Simulation summary

amorphous WO3 surface bearing 4.1 OH groups per square nanometer, a model of the native oxide on W metal, reaction O-[C5H13O2Si]* + Ru(EtCp)2 → O-Ru(EtCp)* + [C5H13O2Si]EtCp (Ru(EtCp)2 = bis(ethylcyclopentadienyl)ruthenium) at a full inhibitor layer of trimethoxy(propyl)silane (bound by Si(nPr)(OMe)3 + H* → SiC5H13O2* + CH4O; 2.0 per nm²), simulation cell cross-section 1.46 nm²; HSE06-D3(BJ)//r²SCAN+rVV10 (remark: not checked against measurements; a structure isn't fully relaxed; from a constrained structure, not a true saddle; one patch of a glass that a learned potential made); transition-state energy (relative to the separated reactants): 5.15 eV; activation barrier (from the adsorbed state): 6.03 eV
GeSe2 in non-crystalline form, reaction Se-Se + HF → Se-F + H-Se of one molecule with one Se-Se bond, mean of representative bonds, n = 2; PBE0-D3(BJ) on r²SCAN+rVV10 geometries (remark: barely checked against measurements; a learned potential made the glass; probably about 0.2 eV too low, to judge by coupled cluster on molecules; many such bonds gave no path; at some sites the attacked bond doesn't fully break; at some sites a higher saddle may lie on the way); transition-state energy (relative to the free gas and the empty glass): 2.15 eV; activation barrier (from the molecule's lowest state beside the bond): 2.47 eV
Ru(0001) (clean surface), reaction C4H9S* + H2 → BuSH + H* at a full inhibitor layer of butanethiol (bound by BuSH → C4H9S* + ½ H2; 5.7 per nm²), simulation cell cross-section 1.57 nm²; rev-vdW-DF2//r²SCAN+rVV10 (remark: r2SCAN+rVV10 missed its lab check on layers' densities and losses; a higher saddle may lie on the way; a lower path may exist; the saddle may be that of another motion); transition-state energy (relative to the separated reactants): 0.72 eV; largest barrier from a minimum on the path itself: 1.28 eV
a-Al2O3 with a surface OH coverage of 7.2 per nm², reaction O-[C5H15N2Si]* + MoO2Cl2 → O-MoOCl2(O[C5H15N2Si])* at a full inhibitor layer of tris(dimethylamino)(methyl)silane (bound by SiMe(NMe2)3 + H* → SiC5H15N2* + C2H7N; 1.8 per nm²), simulation cell cross-section 1.11 nm²; r²SCAN+rVV10 (remark: not checked against measurements; one patch of a glass that a learned potential made; other bonds change too; the slab has a lower form); transition-state energy (relative to the separated reactants): 0.02 eV; activation barrier (from the adsorbed state): 1.29 eV; reaction energy (from the separated reactants to the adsorbed products): -0.77 eV
non-crystalline SiO2 of normal mass density from a bond-switching simulation, reaction Si-O + HF → Si-F + H-O of one molecule with one Si-O bond, a single typical 1.63 Å bond between the attacked Si (bound to 4 O) and the leaving O (bound to 2 Si, bond angle 130°); rev-vdW-DF2 on r²SCAN+rVV10 geometries (remark: barely checked against measurements; the glass is a bond-switching model; probably about 0.2 eV too low, to judge by coupled cluster on molecules); transition-state energy (relative to the free gas and the empty glass): 1.02 eV; activation barrier (from the molecule's lowest state beside the bond): 1.41 eV
W(110) (clean surface), reaction WCl5 → WCl4* + Cl* at a full inhibitor layer of bis(dimethylamino)dimethylsilane (bound by SiMe2(NMe2)2 → SiC4H12N* + C2H6N*; 1.3 per nm²), less one molecule per cell,, simulation cell cross-section 1.48 nm²; r²SCAN+rVV10 (remark: not checked against measurements; from a constrained structure, not a true saddle); transition-state energy (relative to the separated reactants): -6.44 eV
amorphous Al3O3N, reaction Al-N + H2O → Al-OH + H-N of one molecule with one Al-N bond, at one 1.87 Å bond picked for a low transition state, with the attacked Al bonded to 3 O and 1 N, and the leaving N to 4 Al at angles of 87°, 116° and 129° to the bond; PBE0-D3(BJ) on r²SCAN+rVV10 geometries (remark: barely checked against measurements; a learned potential made the glass; other bonds change too; probably about 0.2 eV too low, to judge by coupled cluster on molecules; the search is unsure in glasses with a metal; the attacked bond doesn't fully break); transition-state energy (relative to the free gas and the empty glass): 0.35 eV
a-Ta2O5 with a surface OH coverage of 4.7 per nm², reaction O-H* + Ru(EtCp)2 → O-Ru(EtCp)* + EtCpH (Ru(EtCp)2 = bis(ethylcyclopentadienyl)ruthenium) at a full inhibitor layer of (dimethylamino)trimethylsilane (bound by SiMe3(NMe2) + H* → SiC3H9* + C2H7N; 3.9 per nm²), less one molecule per cell,, simulation cell cross-section 1.27 nm²; rev-vdW-DF2//r²SCAN+rVV10 (remark: not checked against measurements; one patch of a glass that a learned potential made; the slab has a lower form); transition-state energy (relative to the separated reactants): 1.92 eV; shift of the transition-state energy by the inhibitor (inhibited less uninhibited surface, each at its best site): 1.65 eV; reaction energy (from the separated reactants to the adsorbed products): 1.29 eV; reaction energy (from the separated reactants to the separated products): 2.05 eV
Mo(110) (clean surface), reaction Ru(EtCp)2 → Ru(EtCp)* + EtCp* (Ru(EtCp)2 = bis(ethylcyclopentadienyl)ruthenium) at a full inhibitor layer of acetic acid (bound by AcOH → C2H3O* + O* + ½ H2; 3.9 per nm²), simulation cell cross-section 1.54 nm²; rev-vdW-DF2//r²SCAN+rVV10 (remark: not checked against measurements; from a constrained structure, not a true saddle; the top may be a constrained point on the way into the layer); transition-state energy (relative to the separated reactants): 1.81 eV; shift of the transition-state energy by the inhibitor (inhibited less uninhibited surface, each at its best site): 3.97 eV
amorphous Si3N4 with surface densities of 4.3 NH2 and 4.3 NH per nm², reaction [C4H10N]H* + Hf(NMe2)4 → [C4H10N]Hf(NMe2)3* + HNMe2 (Hf(NMe2)4 = tetrakis(dimethylamido)hafnium) at a full inhibitor layer of butylamine (bound by BuNH2 → C4H11N*; 1.7 per nm²), simulation cell cross-section 1.16 nm²; r²SCAN+rVV10 (remark: not checked against measurements; an unconfirmed saddle; its edge-sharing tetrahedra may be unusually reactive; one patch of a glass that a learned potential made; other bonds change too; the slab has a lower form); transition-state energy (relative to the separated reactants): -0.37 eV; activation barrier (from the adsorbed state): 0.83 eV
Cu(111) (clean surface), reaction Ru(EtCp)2 → C14H17Ru* + H* (by C-H scission; Ru(EtCp)2 = bis(ethylcyclopentadienyl)ruthenium) at a full inhibitor layer of hexafluoroacetylacetone (enol) (bound by Hhfac → C5HO2F6* + ½ H2; 2.7 per nm²), less one molecule per cell,, simulation cell cross-section 1.48 nm²; r²SCAN+rVV10 (remark: not checked against measurements; an unconfirmed saddle; the inhibitors move aside, over an unknown barrier); transition-state energy (relative to the separated reactants): 0.29 eV; activation barrier (from the adsorbed state): 1.72 eV; shift of the transition-state energy by the inhibitor (inhibited less uninhibited surface, each at its best site): 0.33 eV
clean TiN(100), reaction [C4H9O3P]H* + MoOCl4 → [C4H9O3P]MoOCl3* + HCl at a full inhibitor layer of butylphosphonic acid (bound by BuPO3H2 → PC4H10O3* + ½ H2; 5.6 per nm²), less one molecule per cell,, simulation cell cross-section 1.78 nm²; rev-vdW-DF2//r²SCAN+rVV10 (remark: not checked against measurements); transition-state energy (relative to the separated reactants): 0.32 eV; reaction energy (from the separated reactants to the adsorbed products): -0.88 eV; reaction energy (from the separated reactants to the separated products): -0.45 eV
amorphous hydrogenated silicon carbonitride (a-SiCN:H) containing 39 at.% hydrogen (Si36N22C28H54 model), reaction Si-H + CH3OH → Si-OCH3 + H2 of one molecule with one Si-H bond, one site selected for low TS energy, d(Si–H) = 1.5 Å, attacked Si with 2 H, 1 N and 1 C neighbors, leaving H with 1 Si; rev-vdW-DF2 on r²SCAN+rVV10 geometries (remark: barely checked against measurements; the glass is a bond-switching model; probably about 0.2 eV too low, to judge by coupled cluster on molecules); transition-state energy (relative to the free gas and the empty glass): 0.89 eV; activation barrier (from the molecule's lowest state beside the bond): 1.45 eV
hydroxylated monoclinic ZrO2(-111), with 4.5 bridging OH per nm², reaction O-[C4H12NSi]* + MoO2Cl2 → O-MoOCl2(O[C4H12NSi])* at a full inhibitor layer of bis(dimethylamino)dimethylsilane (bound by SiMe2(NMe2)2 + H* → SiC4H12N* + C2H7N; 2.3 per nm²), 1.33 nm² cell; rev-vdW-DF2//r²SCAN+rVV10 (remark: not checked against measurements; the reference layer relaxed to a lower form; the top may be a constrained point on the way into the layer); transition-state energy (relative to the separated reactants): 1.68 eV
hydrogenated amorphous silicon-carbon alloy (a-SiC:H) with 42 at.% H (model composition Si40C44H60), reaction Si-CH3 + HCl → Si-Cl + CH4 of one molecule with one Si-CH3 bond, at one 1.88 Å bond picked for a low transition state and as typical, with the attacked Si bonded to 4 C, and the leaving C to 3 H and 1 Si at angles of 106°, 108° and 120° to the bond; r²SCAN on r²SCAN+rVV10 geometries (remark: barely checked against measurements; the glass is a bond-switching model; probably about 0.2 eV too low, to judge by coupled cluster on molecules; a higher saddle may lie on the way); transition-state energy (relative to the free gas and the empty glass): 1.48 eV; activation barrier (from the molecule's lowest state beside the bond): 0.90 eV
a-HfO2 with a surface OH coverage of 6.7 per nm², reaction [C6H6N]* + HfCp2Cl2 → Cl* + [C6H6N]Hf(C5H5)2Cl (HfCp2Cl2 = dichlorobis(cyclopentadienyl)hafnium) at a full inhibitor layer of aniline (bound by aniline + OH* → C6H6N* + H2O; 4.2 per nm²), less one molecule per cell,, simulation cell cross-section 1.19 nm²; HSE06-D3(BJ)//r²SCAN+rVV10 (remark: not checked against measurements; from a constrained structure, not a true saddle; one patch of a glass that a learned potential made); transition-state energy (relative to the separated reactants): 1.22 eV; activation barrier (from the adsorbed state): 2.25 eV